Computed values

Ba2Cu4GeSb3 [C222, No. 21], Sb-site Bi (BiSb) (4-fold site), substitution level 1/9 by DFT (r2SCAN) -> density of states within about 0.4 eV of the Fermi level 0.343 states/eV per atom